compound	symmetry	case	functional	remark	result
VMo3N4	P-3m1	(0001) in-plane biaxial strain of -1%	DFT-r2SCAN	-	density of states N(E) averaged over approximately EF ± 0.2 eV 0.388 states/eV per atom; energy relative to the unstrained structure 4.703 meV/atom; mean in-plane stress σ∥ (positive = tensile) -7.606 GPa
HgCd2S2Se	P3m1	-	DFT-PBEsol	doubtful	elastic constant C44 13.49 GPa; VRH Poisson's ratio 0.380; polycrystalline P-wave velocity 3.586 km s⁻¹; aggregate shear-wave velocity VS 1.579 km s⁻¹; elastic Debye temperature θD 179.0 K
Zn2Sn3O8	C2/m	-	PET-OMat-S (machine-learned potential)	-	atomic volume 13 Å^3/atom
Lu2Y	R-3m	-	PET-MAD-S 1.6 (machine-learned potential)	-	softest optical mode frequency at q = 0 (negative if unstable) 45.67 cm⁻¹
SnMgSSe	Pmm2	at the lattice parameters of PbMgSSe	TASK	-	electron band mass 0.49 mₑ
ordered Cd0.2Zn0.8S0.8Se0.2	R3m	-	DFT-PBEsol	-	a-axis lattice constant 3.885 Å; unit-cell parameter c 48.01 Å; density 4.614 g/cm³; nearest-neighbor distance averaged over all atoms 2.350 Å; smallest first-neighbour distance of zinc 2.312 Å; first-shell Zn bond distance (max.) 2.437 Å
LaNi2ZnSi	I4mm	-	DFT-r2SCAN	-	density of states N(E) averaged over approximately EF ± 0.2 eV 0.811 states/eV per atom
ordered In0.5Ga0.5Se0.25Te0.75	Fmm2	(001) in-plane biaxial strain of +2.4%	PET-OMAD-S (machine-learned potential)	without LO-TO splitting	maximum zone-center phonon frequency (no LO-TO splitting) 230 cm⁻¹
Zr4Al3	P6/mmm	(0001) in-plane biaxial strain of +2.4%	DFT-r2SCAN	-	out-of-plane strain ε⊥ for the (0001) orientation -1.234 %
Ca3In2N4	C2/c	-	HSE06@PBE	-	calculated energy band gap 1.8 eV
Cr2Nb2C3Si	P3m1	-	SevenNet-0 (machine-learned potential)	-	ΔHf -0.3 eV/atom
SnSSe	P-6m2	-	r2SCAN+rVV10	-	density of states N(E) averaged over approximately EF ± 0.2 eV 0.359 states/eV per atom